We ran r2SCAN+D3(BJ) on SnW2S8 (P-3m1) and found that its ΔH_f is -0.27 eV atom⁻¹. We ran r2SCAN on MgAlInGeO6 (R3, no. 146) and found that its ΔH_f is -2.48 eV atom⁻¹. When AsAl3N3Sb (Cm) is calculated with r2SCAN+SOC (remark: doubtful: it includes the strain energy of another functional's geometry), the ΔH_f is -0.76 eV atom⁻¹. We ran PBEsol on Fe2AlSe2 (I4/mmm) and found that its ΔH_f is -0.04 eV atom⁻¹.